First-principles data

According to the Bethe-Salpeter equation (on r²SCAN's bands), Li2CuGaF6 (Pnnm) has a binding energy of the lowest singlet exciton by the Bethe-Salpeter equation of 1.804 eV, a height of the first bright exciton above the lowest singlet of 1314 meV, a separation of the lowest singlet from the first that isn't dark of 1293 meV and a height of the lowest singlet exciton above the lowest triplet of 834.8 meV.
At the the Bethe-Salpeter equation (on r²SCAN's bands) level, KAcS2 (R-3m) shows a binding energy of the lowest singlet exciton by the Bethe-Salpeter equation of 0.503 eV, a height of the first bright exciton above the lowest singlet of 70 meV, a separation of the lowest singlet from the first that isn't dark of 70 meV, a total oscillator strength of the first bright exciton of 3.80 per nm³, a best-polarised oscillator strength of the first bright exciton of 5.7 per nm³ and a height of the lowest singlet exciton above the lowest triplet of 135.1 meV.
According to the Bethe-Salpeter equation (on r²SCAN's bands), Ca2Ti3O8 (Cmmm) (gap: G0W0) has a binding energy of the lowest singlet exciton by the Bethe-Salpeter equation of 0.420 eV, a separation of the lowest singlet from the first that isn't dark of 180 meV and a height of the lowest singlet exciton above the lowest triplet of 5.2 meV.
At the the Bethe-Salpeter equation (on r²SCAN's bands) level, Cs3SbF6 (R3) (gap: G0W0) shows a binding energy of the lowest singlet exciton by the Bethe-Salpeter equation of 2.014 eV, a height of the first bright exciton above the lowest singlet of 0.000 meV, a separation of the lowest singlet from the first that isn't dark of 0.000 meV, a total oscillator strength of the first bright exciton of 1.26 per nm³, a best-polarised oscillator strength of the first bright exciton of 3.8 per nm³ and a height of the lowest singlet exciton above the lowest triplet of 978.6 meV.
According to the Bethe-Salpeter equation (on r²SCAN's bands), zirconium selenite (P21/c) has a binding energy of the lowest singlet exciton by the Bethe-Salpeter equation of 0.736 eV, a height of the first bright exciton above the lowest singlet of 20 meV, a separation of the lowest singlet from the first that isn't dark of 20 meV, a total oscillator strength of the first bright exciton of 0.34 per nm³, a best-polarised oscillator strength of the first bright exciton of 1.0 per nm³ and a height of the lowest singlet exciton above the lowest triplet of 479.6 meV.
At the the Bethe-Salpeter equation (on r²SCAN's bands) level, NbBO4 (I41/amd) (gap: HSE06) shows a binding energy of the lowest singlet exciton by the Bethe-Salpeter equation of 0.526 eV, a height of the first bright exciton above the lowest singlet of 0.000 meV, a separation of the lowest singlet from the first that isn't dark of 0.000 meV, a total oscillator strength of the first bright exciton of 0.34 per nm³, a best-polarised oscillator strength of the first bright exciton of 1.0 per nm³ and a height of the lowest singlet exciton above the lowest triplet of 89.6 meV.
At the the Bethe-Salpeter equation (on r²SCAN's bands) level, xenotime YPO4 (I41/amd) shows a binding energy of the lowest singlet exciton by the Bethe-Salpeter equation of 1.241 eV, a height of the first bright exciton above the lowest singlet of 132 meV, a separation of the lowest singlet from the first that isn't dark of 132 meV, a total oscillator strength of the first bright exciton of 6.45 per nm³, a best-polarised oscillator strength of the first bright exciton of 9.7 per nm³ and a height of the lowest singlet exciton above the lowest triplet of 121.2 meV.
According to the Bethe-Salpeter equation (on r²SCAN's bands), Hf2TiO6 (P21/c) has a binding energy of the lowest singlet exciton by the Bethe-Salpeter equation of 0.842 eV, a height of the first bright exciton above the lowest singlet of 30 meV, a separation of the lowest singlet from the first that isn't dark of 30 meV, a total oscillator strength of the first bright exciton of 0.12 per nm³, a best-polarised oscillator strength of the first bright exciton of 0.3 per nm³ and a height of the lowest singlet exciton above the lowest triplet of 48.2 meV.
According to the Bethe-Salpeter equation (on r²SCAN's bands), Na3PaO4 (P2/c) (gap: G0W0) has a binding energy of the lowest singlet exciton by the Bethe-Salpeter equation of 2.072 eV, a height of the first bright exciton above the lowest singlet of 787 meV, a separation of the lowest singlet from the first that isn't dark of 412 meV, a total oscillator strength of the first bright exciton of 0.12 per nm³, a best-polarised oscillator strength of the first bright exciton of 0.3 per nm³ and a height of the lowest singlet exciton above the lowest triplet of 249.2 meV.
At the the Bethe-Salpeter equation (on r²SCAN's bands) level, Ca2PdV2O8 (C2/m) shows a binding energy of the lowest singlet exciton by the Bethe-Salpeter equation of 1.834 eV, a height of the lowest singlet exciton above the lowest triplet of 491.7 meV, a best-polarised oscillator strength of the first bright exciton of 2.2 per nm³, a total oscillator strength of the first bright exciton of 0.74 per nm³, a separation of the lowest singlet from the first that isn't dark of 1088 meV and a height of the first bright exciton above the lowest singlet of 1246 meV.
At the the Bethe-Salpeter equation (on r²SCAN's bands) level, Zr3SnO8 (Pmmm) shows a binding energy of the lowest singlet exciton by the Bethe-Salpeter equation of 0.303 eV and a separation of the lowest singlet from the first that isn't dark of 298 meV.
According to the Bethe-Salpeter equation (on r²SCAN's bands), CsSr2I5 (Cmcm) has a binding energy of the lowest singlet exciton by the Bethe-Salpeter equation of 1.030 eV, a height of the first bright exciton above the lowest singlet of 232 meV, a separation of the lowest singlet from the first that isn't dark of 0.000 meV, a total oscillator strength of the first bright exciton of 0.49 per nm³, a best-polarised oscillator strength of the first bright exciton of 1.5 per nm³ and a height of the lowest singlet exciton above the lowest triplet of 99.0 meV.
At the the Bethe-Salpeter equation (on r²SCAN's bands) level, Rb7Th2PSe10 (Cm) shows a binding energy of the lowest singlet exciton by the Bethe-Salpeter equation of 0.910 eV, a separation of the lowest singlet from the first that isn't dark of 0.000 meV and a height of the lowest singlet exciton above the lowest triplet of 253.8 meV.
According to the Bethe-Salpeter equation (on r²SCAN's bands), AlSe2O5F (P2/c) has a binding energy of the lowest singlet exciton by the Bethe-Salpeter equation of 1.923 eV, a height of the first bright exciton above the lowest singlet of 54 meV, a separation of the lowest singlet from the first that isn't dark of 54 meV, a total oscillator strength of the first bright exciton of 1.04 per nm³, a best-polarised oscillator strength of the first bright exciton of 3.1 per nm³ and a height of the lowest singlet exciton above the lowest triplet of 955.5 meV.
According to the Bethe-Salpeter equation (on r²SCAN's bands), NaTeO3 (R3) (gap: G0W0) has a binding energy of the lowest singlet exciton by the Bethe-Salpeter equation of 0.237 eV, a separation of the first bright exciton from the lowest singlet of 0.000 meV, a separation of the lowest singlet from the first that isn't dark of 0.000 meV, a total oscillator strength of the first bright exciton of 2.67 per nm³, a best-polarised oscillator strength of the first bright exciton of 4.0 per nm³ and a height of the lowest singlet exciton above the lowest triplet of 115.0 meV.
According to the Bethe-Salpeter equation (on r²SCAN's bands), BNH (Cm) has a binding energy of the lowest singlet exciton by the Bethe-Salpeter equation of 1.076 eV, a height of the first bright exciton above the lowest singlet of 0.000 meV, a separation of the lowest singlet from the first that isn't dark of 0.000 meV, a total oscillator strength of the first bright exciton of 9.53 per nm³, a best-polarised oscillator strength of the first bright exciton of 28.6 per nm³ and a height of the lowest singlet exciton above the lowest triplet of 142.0 meV.